SiTe in C2
functional: r2SCAN+rVV10
shear modulus: 7.6 GPa
Young's modulus: 20.4 GPa
Poisson ratio: 0.34
density: 4.19 g/cm³
hydrostatic bulk modulus: 19.1 GPa
universal anisotropy index: 15

AgSnTeSe in R-3m
functional: r2SCAN+rVV10
mean Bader charge (Ag): 0.28 e
mean Bader charge (Sn): 0.85 e
mean Bader charge (Te): -0.47 e
mean Bader charge (Se): -0.67 e

cesium cobalt indium chloride (CsCo2InCl8) in R-3
functional: r2SCAN+U+rVV10
energy of formation: -1.35 eV per atom

sodium neodymium tungsten oxide (Na5NdW4O16) in I4_1/a
functional: r²SCAN
electron density of states mass: 5.7 m_e
effective density of conduction states at 300 K: 3.4e+20 per cm³
distance to the next conduction band: 0.00 eV
hole mass: 13 m_e
hole density of states mass: 14 m_e
effective density of valence states at 300 K: 1.3e+21 per cm³

RbNpO2(CO3) in Pmn2_1
functional: r2SCAN shifted to the HSE06 gap
refractive index at 589 nm (along a): 1.61
refractive index at 589 nm (along b): 1.58
refractive index at 589 nm (along c): 1.71

Na2AcPaSe4 in P2/m
functional: r2SCAN+rVV10
states at the Fermi level per eV per atom of its element (Ac 6d): 0.23
states at the Fermi level per eV per atom of its element (Ac 5f): 0.032
states at the Fermi level per eV per atom of its element (Pa 6d): 0.62
states at the Fermi level per eV per atom of its element (Pa 5f): 1.12
states at the Fermi level per eV per atom of its element (Se 4p): 0.032

Mg-Ni-Rh-Zn compound MgNiRhZn in F-43m
functional: r²SCAN
mean Bader charge (Mg): 1.59 e
mean Bader charge (Ni): -0.53 e
mean Bader charge (Rh): -1.22 e
mean Bader charge (Zn): 0.16 e

zinc indium sulfide (Zn2In2S5) in P6_3mc
functional: r2SCAN+rVV10
mean Bader charge (Zn): 0.96 e
mean Bader charge (In): 1.37 e
mean Bader charge (S): -0.93 e